- gas-phase dissociative ionization e⁻ + butyrolactone → C4H5O2 (SMILES O=C1[CH]CCO1) + H⁺ + 2 e⁻, parent molecule: γ-butyrolactone: r²SCAN-D4//ωB97X-D3(BJ) thermochemical threshold Eth(0 K) 17.36 eV
- gas-phase dissociative electron attachment e⁻ + FeCp(CO)2 → Fe(CO)2 + Cp⁻: B2GP-PLYP-D3(BJ)//ωB97X-D3(BJ) (remark: not checked against measurements; spin-contaminated) thermochemical threshold Eth(0 K) 2.16 eV
- dissociative electron attachment to gas-phase AlCl(NH2)2 producing AlCl(NH2)⁻ and NH2: ωB97M-V//ωB97X-D3(BJ) (remark: not checked against measurements) thermochemical threshold Eth(0 K) 2.87 eV
- dissociative electron attachment to gas-phase AlCl2(NiPr2) producing AlCl2⁻ and NiPr2: ωB97M-V//ωB97X-D3(BJ) (remark: not checked against measurements) thermochemical threshold Eth(0 K) 1.58 eV
- gas-phase reaction e + Zr(GeH3)Cl3 → Zr(GeH3)Cl2 + Cl⁺ + 2e: B2GP-PLYP-D3(BJ)//ωB97X-D3(BJ) (remark: not checked against measurements) thermochemical threshold Eth(0 K) 18.05 eV
- gas-phase dissociative electron attachment e⁻ + TaCl(OEt) → Ta(OEt)⁻ + Cl: B2GP-PLYP-D3(BJ)//ωB97X-D3(BJ) (remark: not checked against measurements; a ground state's spin is unsure) thermochemical threshold Eth(0 K) 5.23 eV
- the gas-phase dissociative ionization e⁻ + AlF3(NHMe2) → AlF2(NHMe2)⁺ + F + 2 e⁻: CCSD(T)//ωB97X-D3(BJ) (remark: not checked against measurements) thermochemical threshold Eth(0 K) 13.22 eV
- C2H3F⁺ formation from gas-phase CH2FCHF (e⁻ + CH2FCHF → C2H3F⁺ + F + 2e⁻), parent molecule: 1,2-difluoroethyl radical: PBE0-D3(BJ)//ωB97X-D3(BJ) (remark: not checked against measurements) thermochemical threshold Eth(0 K) 12.14 eV
- OsF2⁺ formation from gas-phase OsF3 (e⁻ + OsF3 → OsF2⁺ + F + 2e⁻): CCSD(T)//ωB97X-D3(BJ) (remark: not checked against measurements) thermochemical threshold Eth(0 K) 13.50 eV
- gas-phase ion-pair formation e⁻ + BMeF → BMe⁺ + F⁻ + e⁻: CCSD(T)//ωB97X-D3(BJ) (remark: not checked against measurements) thermochemical threshold Eth(0 K) 11.37 eV
- gas-phase dissociative ionization e⁻ + AlMe2(NSi2H6) → AlMe(NSi2H6) + CH3⁺ + 2 e⁻: CCSD(T)//ωB97X-D3(BJ) (remark: not checked against measurements) thermochemical threshold Eth(0 K) 13.36 eV
- ZrF⁺ + OH + 2e⁻ channel in electron ionization of gas-phase ZrF(OH): r²SCAN-D4//ωB97X-D3(BJ) (remark: not checked against measurements; a ground state's spin is unsure) thermochemical threshold Eth(0 K) 12.20 eV